{"compound": "SiO2 on Si(110)", "system": "Si atom (bonded to 4 O at 1.59 to 1.62 Å; 3.4 Å from the defect's centre; 2.4 Å into the amorphous SiO2 from the interface) at interstitial H (charge -1; 0.1 Å into the Si from the interface) in a stack", "method": "HSE06", "remark": "one small model of the interface", "IAO-derived net atomic charge q(Si) in the ground state [e]": 1.82}